* CdPbS4Tl2 (space group I-42m): TM enthalpy of formation -0.37 eV atom⁻¹
* C4HfTi2 (space group Immm): BLYP density of states within about 0.2 eV of the Fermi energy 0.293 states/eV per atom
* K2CdSiTe4 (space group Fmm2), +1.5% biaxial strain in the (010) plane: optPBE-vdW computed band-gap energy 0.73 eV
* Ag3P (space group Pm-3m): HISS m_e* 0.29 m₀